{"formula": "Ga4AlAs4Sb", "sg": "R3m", "case": "(11-20) surface, 4.1 Å film", "xc": "r2SCAN", "conduction band minimum below the vacuum level [eV]": 3.64}
{"formula": "TiCo₆Si₆(10-11)", "sg": "P6/mmm", "case": "d_slab = 10.9 Å", "xc": "MACE-MPA-0 (machine-learned potential)", "E_surf [J m⁻²]": 2.10}